DFT results

DFT (PBEsol) predicts that volume diffusion of Te in fcc Rh (remark: the same calculation in r2SCAN missed its lab check) has a migration barrier of the pair of substitutional Te and a vacancy on Rh sites of 2.05 eV.